CaAl2Si2-type Mg2BaAs2(11-20) surface, thickness t = 11.2 Å by HSE06 hybrid DFT -> ionization potential (IP) 4.3 eV
AuAsTe (Pnma), (010) surface, 9.0 Å film by HSE06 hybrid DFT (remark: doubtful: this k-mesh is coarse for a metal) -> ionization potential (IP) 5.0 eV